Crystal; Space group; System; Functional; Remark; Result
bare β-Mo2N(001); -; "surface N atom (bonded to 5 Mo; level with the surface's top heavy atom; one of 8 alike)"; RPBE ΔSCF on r²SCAN+rVV10 geometries; its lab check passed, but had no case like this; "core-level N 1s binding energy (from the Fermi level, calibrated to one measured line) 397.82 eV; core-level N 1s binding-energy shift (relative to the substrate's own line) -0.37 eV"
the reaction AlH(CH3)* → Al(CH3)* + H* on Al/Ir-terminated IrAl(110); -; -; rev-vdW-DF2; "this method missed its lab check; a bond is so stretched that an adsorbate may be little more than its pieces"; activation barrier from the adsorbed reactant 0.15 eV
1,3-dimethylimidazol-2-ylidene adsorbed on TiN(111), with a full layer of O in the places of the next N, and H on one O in three; -; molecular adsorption, coverage 1.08 nm⁻²; rev-vdW-DF2; "not checked against measurements; the search probably missed a loosely bound state; an idealized termination; at best metastable, as a reacted form is lower in r2SCAN+rVV10; a bond of the surface opens"; adsorption energy (negative if bound) 1.01 eV
transition state of the gas-phase reaction Mo(cyclo[CH2CHCHCHCHCHCH])(CO)2 + Si(NH2)4 → MoH(cyclo[CH2CHCHCHCHCHCH])(NHSi(NH2)3)(CO)2; -; "singlet path; second reactant: a molecular model of an amino group; surface modeled: silicon nitride"; ωB97X-D3(BJ); -; "H-N distance (breaking bond) 1.68 Å; H-N Mayer bond order (breaking bond) 0.13; Mo-H distance (forming bond) 1.66 Å; Mo-H Mayer bond order (forming bond) 0.59; Mo-N distance (forming bond) 2.18 Å; Mo-N Mayer bond order (forming bond) 0.55"
a-InGaZnO₄ model prepared by cooling at 3 K/ps; -; O atom (bonded to 1 In and 3 Zn at 1.96 to 2.13 Å), no defects, quench #7; HSE06 on r²SCAN geometries; "such values missed their lab check; a learned potential made the glass"; quadrupole coupling C_Q of ¹⁷O -2.27 MHz
freestanding (100)-oriented HfO₂ thin film 8 cation layers thick, cut from the ferroelectric orthorhombic Pca2_1 phase; -; P ∥ c, 2 × (O → 2 F) per face, 25 Å² cell; r²SCAN+rVV10; not checked against measurements; "effective coordination number in cation layer 1 (counted from the surface, mean of both faces) 6.6; effective coordination number in cation layer 2 (counted from the surface, mean of both faces) 6.8; effective coordination number in cation layer 3 (counted from the surface, mean of both faces) 6.8; effective coordination number in cation layer 4 (counted from the surface, mean of both faces) 6.8"
amorphous 1:3:6 indium-gallium-zinc oxide; -; "O atom (bonded to 1 Ga and 3 Zn; 3.16 Å from the defect) at an O vacancy holding two H (charge +2; as one H on metal and a hydroxyl; the missing O was bonded to 1 Ga and 3 Zn; nearest metals Ga at 1.8 Å, Zn at 2.1 Å, Zn at 2.3 Å, Zn at 2.8 Å and Zn at 3.3 Å)"; r2SCAN meta-GGA; "not checked against measurements; a learned potential made the glass; the structure isn't a minimum in HSE06; without the cell's charged background, about 0.2 eV higher per unit of positive charge; with the core hole its sign may differ"; "initial-state O 1s binding-energy shift (relative to its element's mean in the defect-free film) 0.06 eV; initial-state O 1s binding-energy shift (relative to the same atom without the defect) 0.00 eV"
CH₃C(O)₂CHC(CH₂)O* + O* → CH₃C(O)₂CHC(CH)O* + OH* on Ru(101̄5); -; -; harmonic transition-state theory on optB88-vdW//rev-vdW-DF2; the same calculation in rev-vdW-DF2 missed its lab check on barriers; "log10 of the forward rate constant in s⁻¹ (200 °C, per site at unit coverages) -5.7; log10 of the forward rate constant in s⁻¹ (300 °C, per site at unit coverages) -2.5; log10 of the forward rate constant in s⁻¹ (400 °C, per site at unit coverages) -0.1; log10 of the backward rate constant in s⁻¹ (300 °C, per site at unit coverages) 4.0"
freestanding (111)-oriented Hf₀.₅Zr₀.₅O₂ thin film 5 cation layers thick, cut from the ferroelectric orthorhombic Pca2_1 phase; -; polar axis along c, alternating Hf/Zr layers, 3 F⁻ added to the positive face and 3 F substituted for O on the negative face per 1×2 cell (91 Å²); PBEsol on r²SCAN+rVV10 geometries; not checked against measurements; "energy of the crystal that it was cut from relative to the bulk monoclinic (P21/c) phase 55.2 meV per cation; vacuum level at the polarization's positive face minus that at its negative face 0.53 eV"
gas-phase dissociative electron attachment e⁻ + Mo(NtBu)2H2 → Mo(NtBu)2H⁻ + H; -; -; r²SCAN-D4//ωB97X-D3(BJ); "not checked against measurements; a ground state's spin is unsure"; thermochemical threshold energy at 0 K 1.82 eV
bond scission of adsorbed CH₃CH that gives CH₃C* and H* on rhodium (111); -; -; RPBE//rev-vdW-DF2; not checked against measurements; reaction energy (each species adsorbed separately) -0.74 eV
dissociative ionization of gaseous AlH(SiH₃) into Al(SiH₃) + H⁺ + 2 e⁻ by electron impact; -; -; ωB97M-V//ωB97X-D3(BJ); not checked against measurements; thermochemical threshold energy at 0 K 15.49 eV
the gas-phase dissociative ionization e⁻ + Ga(OH)2 → Ga(OH) + OH⁺ + 2 e⁻; -; -; r²SCAN-D4//ωB97X-D3(BJ); not checked against measurements; thermochemical threshold energy at 0 K 15.27 eV
ZnO (wurtzite), Be content 4.17% of cation sites; -; zero pressure, one Zn₄₆Be₂O₄₈ SQS; r²SCAN+rVV10; -; "mean Bader charge of Zn 1.29 e; mean Bader charge of Be 1.77 e; mean Bader charge of O -1.31 e"
rutile tin dioxide; No. 136; N_O, q = -1, defect density 1×10²⁰ cm⁻³, without phonon-carrier scattering; r²SCAN + T-matrix and Boltzmann transport; "this method missed its lab check on dopants that give free carriers; the defect's scattering is probably a little low"; "mean phonon-defect scattering rate (1.5 THz) 0.071 ns⁻¹; mean phonon-defect scattering rate (2 THz) 0.27 ns⁻¹; mean phonon-defect scattering rate (3 THz) 6.2 ns⁻¹; mean phonon-defect scattering rate (4 THz) 15 ns⁻¹; mean phonon-defect scattering rate (6 THz) 21 ns⁻¹; mean phonon-defect scattering rate (8 THz) 28 ns⁻¹"
3C-silicon carbide; -; Nb_Si, q = +1, defect density 1×10²⁰ cm⁻³, without phonon-carrier scattering; r²SCAN + T-matrix and Boltzmann transport; this method missed its lab check on dopants that give free carriers; "mean phonon-defect scattering rate from the mass change alone (2 THz) 0.42 ns⁻¹; mean phonon-defect scattering rate from the mass change alone (3 THz) 3.0 ns⁻¹; mean phonon-defect scattering rate from the mass change alone (4 THz) 16 ns⁻¹; mean phonon-defect scattering rate from the mass change alone (6 THz) 300 ns⁻¹; mean phonon-defect scattering rate from the mass change alone (8 THz) 100 ns⁻¹; mean phonon-defect scattering rate from the mass change alone (12 THz) 55 ns⁻¹"
Ni2Si; Pnma; H trapped at a vacancy of Si, H next to 5 Ni; r2SCAN meta-GGA; -; "Bader charge of H -0.19 e; Bader volume of H 3.6 Å³"
a-Si₃N₄ with 4.3 NH₂/nm² and 4.3 NH/nm²; -; "tetrakis(dimethylamido)hafnium adsorbed on a full inhibitor layer of trichloro(propyl)silane (bound by Si(nPr)Cl3 + H* → SiC3H7Cl2* + HCl; 2.6 per nm²), less one molecule per cell,, 10 Pa gas pressure, 1.16 nm² cell"; transition-state theory on HSE06-D3(BJ)//r²SCAN+rVV10; "not checked against measurements; a better pose may have been missed; one patch of a glass that a learned potential made; the slab has a lower form; with estimated vibrations"; log10 of the equilibrium fractional coverage by the intact molecule, ignoring reactions (250 °C) -9.5
ZrMoGe; No. 62; r²SCAN meta-GGA geometry, axes labelled c, a, b from longest to shortest; DFT (PBEsol); -; "ballistic conductance per area (across the (001) plane) 0.369 ×10¹⁵ S/m²; ballistic conductance per area (across the (100) plane) 0.405 ×10¹⁵ S/m²; ballistic conductance per area (across the (010) plane) 0.315 ×10¹⁵ S/m²; ballistic conductance per area (across the (110) plane) 0.330 ×10¹⁵ S/m²; ballistic conductance per area (across the (101) plane) 0.385 ×10¹⁵ S/m²; ballistic conductance per area (across the (011) plane) 0.316 ×10¹⁵ S/m²"
a shorted capacitor of wurtzite AlN (0001) between Ru(0001) electrodes; -; 12 cation planes thick, hcp Ru strained to fit the film, abrupt single-domain model, at the interface that the polarization points away from; r²SCAN+rVV10; not checked against measurements; "areal density of contacts from the film's N to the electrode's Ru 12.0 per nm²; shortest length of contacts from the film's N to the electrode's Ru 2.18 Å; mean length of contacts from the film's N to the electrode's Ru 2.21 Å; areal density of contacts from the film's Al to the electrode's Ru 16.0 per nm²; shortest length of contacts from the film's Al to the electrode's Ru 2.79 Å; mean length of contacts from the film's Al to the electrode's Ru 2.91 Å"
α-cristobalite SiO2(101) with 4.9 single silanols per nm²; -; "surface O atom (bonded to Si, and to Hf of the adsorbate; 0.4 Å below the adsorbate-free surface's top heavy atom) beside the adsorbed product of the step O-H* + HfCp(NMe2)3 → O-Hf(NMe2)3* + CpH, coverage 0.61 per nm²"; PBEsol ΔSCF on r²SCAN+rVV10 geometries; "its lab check passed, but had no case like this; the product may have lower forms"; "core-level O 1s binding energy (from the vacuum level of the adsorbate-free surface, calibrated to one measured line) 536.41 eV; core-level O 1s binding-energy shift (relative to the substrate's own line) -1.53 eV"
aqueous conversion of [Zn(C2H4O7P2)(H2O)3]²⁻ (distorted trigonal bipyramidal, singlet, ligand bound by 2 phosphoryl O, protonated at alcohol O) to [Zn(C2H5O7P2)(OH)(H2O)]²⁻ (tetrahedral, singlet, ligand bound by 2 phosphoryl O, protonated at alcohol O and phosphoryl O); -; "balanced by liquid water; ligand, in any protonation state: 1-hydroxyethane-1,1-diphosphonate"; PBE0-D3(BJ)/SMD//B3LYP-D4 with no outer waters; not checked against measurements; standard Gibbs energy change at 25 °C -18.5 kJ/mol
Cr-doped layered hexagonal AlN (4.17% of cation sites, layers held flat); -; zero pressure, one Al₄₆Cr₂N₄₈ SQS; DFT-LDA; not checked against measurements; "lattice constant a 3.284 Å; lattice constant c 4.094 Å"
the gas-phase dissociation GeCl3(OSiMe3) → GeCl3 + OSiMe3; -; -; PBE0-D3(BJ)//ωB97X-D3(BJ); not checked against measurements; bond dissociation energy at 0 K 4.23 eV